{"formula": "Ga2Al3AsSb4", "sg": "R3m, no. 160", "xc": "GGA-PBEsol", "formation enthalpy [eV atom⁻¹]": -0.1}
{"formula": "Pb5S4Se", "sg": "Immm, no. 71", "xc": "GGA-PBE", "formation enthalpy [eV atom⁻¹]": -0.5}
{"formula": "NbW2V3C3", "sg": "R3", "xc": "GGA-PBEsol", "formation enthalpy [eV atom⁻¹]": -0.4}
{"formula": "Ti2HgSn", "sg": "Pmmm", "xc": "GGA-PBEsol", "formation enthalpy [eV atom⁻¹]": -0.3}
{"formula": "cubic LuH2", "xc": "DFT-LDA", "remark": "doubtful: it includes the strain energy of another functional's geometry", "formation enthalpy [eV atom⁻¹]": -0.8, "observed": "formation enthalpy = -208 kJ/mol"}
{"formula": "BaSr3Hg2Bi4", "sg": "Cm, no. 8", "xc": "GGA-PBE", "remark": "doubtful: it includes the strain energy of another functional's geometry", "formation enthalpy [eV atom⁻¹]": -0.7}
{"formula": "ScCl3", "sg": "R-3, no. 148", "xc": "rVV10", "remark": "doubtful: it includes the strain energy of another functional's geometry", "formation enthalpy [eV atom⁻¹]": -2.3, "observed": "formation enthalpy = -925.1 kJ/mol (298 K)"}
{"formula": "InC", "sg": "P63/mmc", "xc": "GGA-PBEsol", "formation enthalpy [eV atom⁻¹]": 1.4}
{"formula": "Ti5NiBPbSi", "sg": "Pm, no. 6", "xc": "MS2", "remark": "doubtful: it includes the strain energy of another functional's geometry", "formation enthalpy [eV atom⁻¹]": -0.4}
{"formula": "Ti2NbVSi8", "sg": "C222, no. 21", "xc": "DFT-LDA", "remark": "doubtful: it includes the strain energy of another functional's geometry", "formation enthalpy [eV atom⁻¹]": -0.6}
{"formula": "Ge7Sn3", "sg": "Imm2", "xc": "PW91", "remark": "doubtful: it includes the strain energy of another functional's geometry", "formation enthalpy [eV atom⁻¹]": 0.0}
{"formula": "NiRu3Al4", "sg": "Im-3m, no. 229", "xc": "GGA-PBEsol", "formation enthalpy [eV atom⁻¹]": -0.7}
{"formula": "TaNbMo2S8", "case": "2D sheet", "xc": "SevenNet-0 (machine-learned potential)", "formation enthalpy [eV atom⁻¹]": -1.0}
{"formula": "rock-salt AgCl", "sg": "Fm-3m, no. 225", "xc": "DFT-LDA", "remark": "doubtful: it includes the strain energy of another functional's geometry", "formation enthalpy [eV atom⁻¹]": -0.5, "observed": "formation enthalpy = -127 kJ/mol (298.15 K)"}
{"formula": "WMoN2", "sg": "P63/mmc, no. 194", "xc": "GGA-PBEsol", "formation enthalpy [eV atom⁻¹]": -0.6}
{"formula": "Al7InGa2As4Sb6", "sg": "Pm", "xc": "GGA-PBEsol", "formation enthalpy [eV atom⁻¹]": -0.2}